DFT results

InCl$_2$I (C2/m)
functional: r²SCAN+D3(BJ)
average nearest-neighbor distance at the 4-coordinate In site: 2.502 Å

SrLaAuS3 (Cmcm), on the lattice of SrYAuS3
functional: hybrid DFT (HSE06)
theoretical energy gap: 2.47 eV

intermetallic RuCo$_8$ (I4/mmm)
functional: PBEsol+SOC
density of states within about 0.2 eV of the Fermi energy: 1.427 states/eV per atom
maximum local spin moment: 1.645 Bohr magnetons
largest single-atom μ$_{orb}$ (magnitude): 0.078 Bohr magnetons

Pt2MgGa (P4/mmm)
functional: LAK
density of states within about 0.2 eV of the Fermi energy: 0.258 states/eV per atom

Cs$_2$CoRhS$_4$ (cesium cobalt rhodium sulfide) (Imm2)
functional: PET-OMat-S (machine-learned potential)
remark: doubtful: it relaxed to a cell whose proportions differ from the given one's by over 8%
modulus of rigidity (Hill average): 7.97 GPa
Young's modulus (Voigt–Reuss–Hill average): 21.18 GPa
maximum phonon frequency at Γ (simulation cell): 398.2 cm^-1
mixing energy relative to CsCoS$_2$ and CsRhS$_2$ in the Immm structure: -0.859 meV/atom
polycrystalline Poisson's ratio ν (Hill average): 0.329
polycrystalline longitudinal sound velocity: 2.814 km/s

NbNiPt (C2/c), +4.5% biaxial strain in the (001) plane, other dimensions held
functional: DFT (PBEsol)
remark: without LO-TO splitting
ω$_{max}$(Γ): 248 cm^-1

Ru$_2$LaAsP (I4mm)
functional: MS1
density of states within about 0.2 eV of the Fermi energy: 0.464 states/eV per atom

InTaSe$_4$ (indium tantalum selenide) (P2/c), +2% uniaxial strain along [100], other dimensions held
functional: HISS+SOC
remark: doubtful
theoretical direct band gap: 0.719 eV